Simulation summary

We ran HSE06 on MgAl2Se2Te2 in C2, No. 5 and found that its computed smallest valence-to-conduction band gap at the same k-point is 2.821 eV, its G_Hill is 18.60 GPa, its isotropic Young's modulus in the Voigt–Reuss–Hill (VRH) scheme is 47.56 GPa, its polycrystalline Poisson's ratio ν (Hill average) is 0.279, its longitudinal sound speed in the polycrystalline material is 3.889 km s⁻¹ and its speed of sound (shear waves, polycrystal) is 2.154 km s⁻¹. When Ta2AuNiCu2In2 in P-4m2 is calculated with r2SCAN, the incompressibility is 168 GPa. When LaLuAu2O6 in R32 is calculated with SevenNet-l3i5 (machine-learned potential), the lowest optical phonon frequency at Γ (imaginary shown as negative) is -208.2 cm^-1. When Cu4P3S4 in P-1, No. 2 is calculated with HSE06, the computed smallest valence-to-conduction band gap at the same k-point is 2.225 eV. When LiCoN in Pmn21, No. 31 is calculated with PBEsol+DMFT, the largest persistent d-electron local moment in the paramagnet is 0.238 Bohr magnetons, the largest instantaneous d-electron local moment is 1.564 Bohr magnetons and the ratio of the quasiparticle effective mass to the band mass is 1.448. When Pb4STe3 in P4/mmm, No. 123 (under uniaxial strain of -1% in the [001] direction) is calculated with PBEsol (remark: doubtful: the gap is so narrow that the bands may be crossed or inverted), the computed smallest valence-to-conduction band gap at the same k-point is 0.073 eV. When Cs2CdTiO4 in I-4, No. 82 is calculated with r2SCAN, the enthalpy of formation is -2.26 eV/atom. When cubic Mn3Ga in Fm-3m is calculated with MACE-MPA-0 (machine-learned potential), the mean atomic volume is 12.4 Å3/atom. When Sr4Al5Ga in Amm2, No. 38 is calculated with r2SCAN, the enthalpy of formation is -0.31 eV/atom. We ran HSE06+D3 on yttrium oxychloride (YOCl) in Pmmn, No. 59 and found that its computed E_gap is 6.61 eV. When SiGe4 in R-3m, No. 166 is calculated with PET-OMAD-S (machine-learned potential), the enthalpy of formation is 0.01 eV/atom. When In4Sn4SbP3 in P-43m, No. 215 is calculated with r2SCAN+rVV10 (remark: doubtful), the density of states within about 0.4 eV of the Fermi energy is 0.367 states/eV per atom. We ran PBEsol+D3(BJ) on KHgSe in C2/m, No. 12 (lattice fixed to that of KHgS) and found that its computed E_gap is 0.96 eV. We ran LDA on MgCdZn2S4 in R3m, No. 160 (+0.75% isotropic strain within the (0001) plane) and found that its orientationally averaged effective hole mass (harmonic average) is 0.489 m₀. We ran PBEsol on RhCo3Ag3Cu in P-4m2, No. 115 (-2.25% biaxial strain parallel to (110), zero out-of-plane strain) and found that its net magnetic moment μ is 0.72 μ_B/atom. We ran SevenNet-0 (machine-learned potential) on Ge2SeTe in Cm, No. 8 (-1.5% isotropic strain within the (001) plane) and found that its elastic strain energy is 1.434 meV atom⁻¹ and its average in-plane normal stress (+ tensile, − compressive) is -0.553 GPa. When MnPb2 in I4/mcm, No. 140 is calculated with LDA (remark: not the ground state), the enthalpy of formation is 0.34 eV/atom. When HgZnS2 in P63mc, No. 186 is calculated with LDA, the electron band mass is 0.06 m₀. We ran WC on CoGaO3 in P63/mmc (remark: doubtful: it includes the strain energy of another functional's geometry) and found that its enthalpy of formation is -1.27 eV/atom. When In2Al5As6P in R3m, No. 160 is calculated with SCAN+rVV10 (remark: doubtful: it includes the strain energy of another functional's geometry), the enthalpy of formation is -0.49 eV/atom. When alpha-cobalt in P63/mmc, No. 194 (under uniaxial strain of -0.8% in the [1-100] direction) is calculated with PBEsol, the net magnetic moment μ is 1.55 μ_B/atom. When unstrained Co (hcp, P63/mmc) is measured, the saturation moment per atom is 1.715 μB (0 K). We ran BEEF-vdW on Fe9Al3O2 in P-3m1, No. 164 and found that its density of states within about 0.4 eV of the Fermi energy is 0.968 states/eV per atom, its near-EF spin polarization is -42.65 % and its highest spin moment of any atom is 2.125 Bohr magnetons. When CoNi2Ge4 in R-3m, No. 166 is calculated with PBEsol, the mean atomic volume is 14.1 Å3/atom. We ran r2SCAN+D3(BJ) on B5PAs3Sb in R3m, No. 160 (-0.5% isotropic strain within the (0001) plane) and found that its electron band mass is 0.31 m₀. We ran mTASK on ZrCr2Se8 in P-3m1, No. 164 and found that its density of states within about 0.4 eV of the Fermi energy is 0.407 states/eV per atom. When YV2Ru3 in P4/mmm (at 6 GPa) is calculated with r2SCAN, the (V − V0)/V0 is -2.927 %. When YNiAlGa in Cmc21, No. 36 is calculated with PET-OMat-S (machine-learned potential), the G_Hill is 48.32 GPa, the isotropic Young's modulus in the Voigt–Reuss–Hill (VRH) scheme is 122.7 GPa, the polycrystalline Poisson's ratio ν (Hill average) is 0.270, the longitudinal sound speed in the polycrystalline material is 5.154 km s⁻¹, the speed of sound (shear waves, polycrystal) is 2.894 km s⁻¹ and the Debye temperature from elastic constants is 368.7 K. We ran LDA on PbHg2Se2Te in Immm, No. 71 (lattice fixed to that of PbCd2Se2Te) and found that its density of states within about 0.2 eV of the Fermi energy is 0.308 states/eV per atom. We ran PET-MAD-S 1.6 (machine-learned potential) on Fr2HfH6 in P-3m1, No. 164 and found that its elastic tensor component C44 is 6.98 GPa, its polycrystalline Poisson's ratio ν (Hill average) is 0.265, its longitudinal sound speed in the polycrystalline material is 1.928 km s⁻¹, its speed of sound (shear waves, polycrystal) is 1.090 km s⁻¹ and its Debye temperature from elastic constants is 129.3 K. We ran BLYP on CoPd5 in P-62m (spins up-up-down) and found that its net magnetic moment μ is 0.22 μ_B/atom. When Pt4Ag3 in I4/mmm is calculated with PBEsol, the density of states within about 0.2 eV of the Fermi energy is 1.032 states/eV per atom. We ran rVV10 on Sn2H2Cl4 in P21/c and found that its electron band mass is 1.38 m₀.